Calculated properties

## h-boron nitride, Si substituting for B neighboring Mg substituting for B, at the measured lattice, charge 0
r²SCAN results
remark: such values missed their lab check
N 1s initial-state CLS (binding-energy scale, perfect-crystal reference) of one atom at a distance of 3.5 Å from the defect centre: 0.90 eV